[r2SCAN] wurtzite ZnO (P6_3mc, #186), B-for-O substitution (B_O), charge +3, B relaxed off the site, like an interstitial beside a vacancy: B–Zn distance for the 2nd nearest Zn atom among the neighbors of B and of its initial site = 2.71 Å, B–Zn stretching force constant for the 2nd nearest Zn atom among the neighbors of B and of its initial site = 2.0 eV/Å², boron–zinc separation for the 3rd to 4th closest Zn atoms in the combined coordination environment of B and its starting site = 2.81 Å, radial force constant for the 3rd to 4th shortest B–Zn contacts (counting Zn atoms neighbouring B or its unrelaxed site) = 1.7 eV/Å², d(B–Zn) for the 5th closest Zn atom among the neighbours of B and of its initial site = 4.55 Å, k_stretch(B–Zn) for the 5th closest Zn to B among those adjacent to it or to its initial site = 0.5 eV/Å²